Compound & System & Method & Widest angle at ruthenium between two Ru–C bonds [degrees] \\
\hline
gaseous RuBr(CO)4⁻ & singlet, anion of: bromotetracarbonylruthenium & ωB97X-D3(BJ) & 120 \\